Computed values

UBi (space group Fm-3m) by DFT-r2SCAN (remark: doubtful) → arithmetic mean of the Voigt and Reuss shear moduli 28.04 GPa, Young's modulus (Voigt–Reuss–Hill average) 71.28 GPa, C11 141.2 GPa, C12 7.14 GPa, C44 14.21 GPa, Voigt-Reuss-Hill Poisson ratio ν_VRH 0.271
V₃BC₃ (space group Imm2, No. 44) by DFT-r2SCAN → calculated E_gap 0.0 eV